[r2SCAN+rVV10] 4-atom rhenium cluster adsorbed on the α-cristobalite SiO2(101) surface bearing 2.4 trimethylsiloxy and 2.4 OH groups per nm² (remark: this method missed its lab check; reactions weren't searched for, so a lower one may exist): energy of a form that breaks surface bonds, relative to the lowest intact form = -4.94 eV
[DFT-r2SCAN] Mo (space group Im-3m), ordered alloy formed by replacing 1 out of every 16 Mo atoms with Mn, neutral Mo15Mn supercell, space group Pm-3m, uniaxial tension along [100], transverse stresses relaxed: transverse strain (along [010], at 1% tensile strain) = -0.3 %, transverse strain (along [010], at 2.5% tensile strain) = -0.6 %, transverse strain (along [010], at 5% tensile strain) = -1.3 %, transverse strain (along [010], at 7.5% tensile strain) = -1.9 %, transverse strain (along [010], at 10% tensile strain) = -2.6 %, transverse strain (along [010], at 12.5% tensile strain) = -3.4 %
[r2SCAN+rVV10] bare bixbyite Y2O3(111), etch step CH3Cl(g) → CH3 (on 1 O) + Cl (on 3 Y) (CH3Cl breaking its C-Cl bond), 1.94 nm² cell (remark: not checked against measurements; a lower path may exist): activation barrier (from the adsorbed state) = 1.40 eV, transition-state energy (relative to the separated reactants) = 0.48 eV, reverse barrier = 3.70 eV
[PBEsol on HSE06 geometries] GaN, B_Ga–Mn_Ga pair, defect charge +2, total spin 1, approximate point group Cs: net spin on all the B atoms = 0.00 electrons, net spin on all the Ga atoms = 0.12 electrons, net spin on all the Mn atoms = 1.74 electrons, net spin on all the N atoms = 0.14 electrons
[PBEsol on HSE06 geometries] rutile (TiO2), Hg_Ti, charge -1, spin 1/2, about Ci symmetry, nucleus: O with 2 Ti at 1.93 to 1.94 Å and 1 Hg at 2.13 Å, 2.13 Å from the atom with the most spin, mean of 2 alike (remark: this charge is never the stable one): isotropic ¹⁷O hyperfine coupling a = -27.7 MHz, axial ¹⁷O hyperfine coupling b (A∥ = a + 2b) = -29.5 MHz, quadrupole coupling eQVzz/h of ¹⁷O = -6.17 MHz, net spin on the atom (in its Voronoi cell) = 0.189 electrons
[LAK on r2SCAN geometries] a-InGaZnO (In:Ga:Zn = 3:2:1), In atom (bonded to 4 O; to 5 O without the defect; 2.20 Å from the defect) at an O vacancy (charge +2; the missing O was bonded to 1 In, 1 Ga and 2 Zn; nearest metals In at 2.2 Å, Zn at 2.3 Å, Ga at 2.5 Å, Zn at 2.6 Å and In at 3.6 Å) (remark: such values missed their lab check, which had only other elements; a learned potential made the glass; includes a lasting rearrangement of the glass; the sign means little, as η is near 1): quadrupole coupling C_Q of ¹¹⁵In = 180 MHz
[r2SCAN+rVV10] amorphous Ta2O5 surface with an OH density of 4.7 nm⁻², reaction O-Ti(OiPr)3* + H2O → O-Ti(OH)(OiPr)2* + iPrOH (co-reactant's ligand exchange; following O-H* + Ti(OiPr)4 → O-Ti(OiPr)3* + iPrOH; the grafted Ti is bonded to two O and one OH of the surface), A = 1.27 nm² per surface cell (remark: this method missed its lab check on barriers; one patch of a glass that a learned potential made; the barrier may be largely the molecule's release from another site): activation barrier (from the adsorbed state) = 0.92 eV, transition-state energy (relative to the separated reactants) = 0.18 eV, reverse barrier (from the adsorbed products) = 0.04 eV
[DFT-r2SCAN] HfO2 + 6.25 at.% Ca + 12.5 at.% Ta (cation basis), orthorhombic Pbca, antipolar, stress-free, Hf26Ta4Ca2O64 SQS supercell, one configuration (remark: not checked against measurements): shortest edge of the pseudocubic cell = 5.006 Å, middle edge of the pseudocubic cell = 5.069 Å, longest edge of the pseudocubic cell = 5.230 Å
[HISS] V_O + H near the interface of m-HfO2(001) on amorphous SiO2, defect depth 0.8 Å from interface 2, host m-HfO2 (remark: one site in one model; the defect moves or rebonds away from this site; not checked against measurements): binding energy (positive if bound) relative to a free H atom (charge +1 before and after) = 3.86 eV
[LAK on r2SCAN geometries] amorphous indium gallium oxide with an atomic In:Ga ratio of 1:2, O atom (bonded to 3 In and 1 Ga; 2.80 Å from the defect) at an O vacancy (charge 0; the missing O was bonded to 2 Ga; nearest metals Ga at 1.6 Å, Ga at 1.7 Å, Ga at 2.6 Å, In at 3.3 Å and In at 3.5 Å) (remark: such values missed their lab check; a learned potential made the glass): quadrupole coupling C_Q of ¹⁷O = 3.15 MHz
[ωB97M-V/SMD//B3LYP-D4] IM3 in the aqueous-phase attack of H3PO4 on the Si-N bond of SiF3-N(CH3)SiH3 (SiCN cluster model), 3 further explicit waters, etchant at 1 mol/L, associative path; at this point: adduct: Si-N Wiberg bond order (bond to the leaving group) = 0.45, intrinsic atomic orbital charge on the central Si = 1.93 e, intrinsic atomic orbital charge on the leaving N = -0.78 e
[ωB97X-D3(BJ)] the gas-phase protolysis SiHCl(NH2)2 + NH3 → SiH(NH2)3 + HCl: Si-N distance (new bond in the first product) = 1.72 Å, Si-N Mayer bond order (new bond in the first product) = 1.16, Hirshfeld charge on the Si in the first product = 0.42 e, H-Cl distance (new bond in the second product) = 1.28 Å, H-Cl Mayer bond order (new bond in the second product) = 0.99
[rev-vdW-DF2 with spin-orbit coupling] bilayer of MoSiGeN4 (N-Si-N-Mo-N-Ge-N from the bottom) on MoSi2N4 in AbBcBbA CaAbAaC stacking, stacking notation starts at the bottom, capitals mark anions, common in-plane lattice imposed on the layers (remark: not checked against measurements): valence band maximum relative to the vacuum above (at Γ) = -6.056 eV, share of the valence band maximum on layer 1 from the bottom = 6 %, share of the valence band maximum on layer 2 from the bottom = 94 %, conduction band minimum relative to the vacuum above (at K) = -4.663 eV, share of the conduction band minimum on layer 1 from the bottom = 100 %, share of the conduction band minimum on layer 2 from the bottom = 0.00 %
[r2SCAN ΔSCF on r2SCAN+rVV10 geometries] Ru(0001) with a quarter monolayer of atomic oxygen adsorbed at hcp hollows in a (2×2) arrangement, Ti atom (bonded to 4 F, and to O of the surface) of intact adsorbed TiF4, surface coverage 0.99 nm⁻² (remark: not checked against measurements; a bond of the surface opens; less sure for a transition metal in a compound): core-level Ti 2p3/2 binding-energy shift (relative to Ti bonded to 4 F in gaseous TiF4, after adding the adsorbate-free surface's work function) = -5.55 eV, initial-state part of the Ti 2p3/2 shift (relative to Ti bonded to 4 F in gaseous TiF4, after adding the adsorbate-free surface's work function) = -0.83 eV, final-state (screening) part of the Ti 2p3/2 shift (relative to Ti bonded to 4 F in gaseous TiF4, after adding the adsorbate-free surface's work function) = -4.72 eV
[optB88-vdW//rev-vdW-DF2] the reaction BH3* → BH2* + H* on Rh(111) precovered with 2.5 Me-amd per nm², 1.57 nm² cell, Me-amd: N,N'-dimethylacetamidinate (remark: the same calculation in rev-vdW-DF2 missed its lab check on clean surfaces' barriers; any barrier to entering the layer is left out): energy of the transition state relative to the gas-phase reactant = -2.35 eV
[r2SCAN+rVV10] Y-doped polar orthorhombic Hf0.25Zr0.75O2 (Pca2₁) with Y on 6.25% of cation sites and charge-compensating vacancies on 1.56% of O sites, mechanically free, single Zr23Hf7Y2O63 SQS, monodomain, long axis as 1, polarization as 3, sign of P taken from the fluorite reference (remark: not checked against measurements): piezoelectric constant e33 = -1.48 C/m², piezoelectric constant e31 = -1.29 C/m², piezoelectric constant e32 = -1.69 C/m², piezoelectric constant e15 = -0.18 C/m², piezoelectric constant e24 = 0.67 C/m²